First-principles data

compound & system & theory & remark & result \\
\hline
bare TiN(100) & C atom (bonded to 3 H and Pt; one of 3 alike) of intact adsorbed Pt(MeCp)Me3, coverage 0.86 per nm² & r2SCAN ΔSCF on r2SCAN+rVV10 geometries & not checked against measurements; partly dissociated, with a bond stretched by over 18% & C 1s CLS vs. C bonded to 3 H and Pt in gaseous (CH3C5H4)Pt(CH3)3, aligned to the vacuum level by adding the adsorbate-free slab's work function -2.57 eV; initial-state part of the C 1s shift (relative to C bonded to 3 H and Pt in gaseous Pt(MeCp)Me3, after adding the adsorbate-free surface's work function) -0.80 eV; final-state (screening) part of the C 1s shift (relative to C bonded to 3 H and Pt in gaseous Pt(MeCp)Me3, after adding the adsorbate-free surface's work function) -1.77 eV \\
clean Ru(0001) & RuO4 adsorbed on a full inhibitor layer of hexanethiol (bound by HexSH → C6H13S* + ½ H2; 5.7 per nm²), at a gas pressure of 10 Pa, in a 1.57 nm² simulation cell & transition-state theory on optB88-vdW//r2SCAN+rVV10 & not checked against measurements; each molecule is taken to wait as the bound ion; the adsorbed precursor is ionized, so this holds only at about one per cell; with estimated vibrations & common logarithm of the fraction of sites occupied by the intact molecule at equilibrium at 250 °C, disregarding reactions -1.5 \\